Formula	Space group	Theory	Remark	Result
NaLiCl2	Pna21	r2SCAN meta-GGA	-	volume per atom 24.3 Å³/atom
Sr2HgPb	Fm-3m	r2SCAN+rVV10	-	mass density 7.45 g/cm3; E_hull (compound itself excluded from the hull) -65 meV per atom; cohesive energy 2.66 eV atom⁻¹
BePO3F	R3	r2SCAN, of the electrons alone	-	refr. index 1.328; birefringence δ 0.030
RbCr5Te6Se2	C2/m	r2SCAN fit to orders	-	spin-wave bandwidth from exchange constants fitted to magnetic orderings 109 meV; Weiss constant from a fit to ordered spin states 397 K; spin wave stiffness coefficient from exchange constants fitted to spin configurations 138 meV Å²
Si2H5O(OH)	P2_1	r2SCAN+rVV10	-	magnetization M 0.00 μ_B/atom
NaRhSi2O6	C2/c	r2SCAN+rVV10	-	enthalpy of formation -2.39 eV atom⁻¹
lithium niobate-type MgTiO3	-	r2SCAN meta-GGA	-	shear modulus 89.7 GPa; Young modulus 230 GPa
K4Ni3F12	I4/mmm	r2SCAN+U	the magnetic order is undecided	magnetization M 0.00 μ_B/atom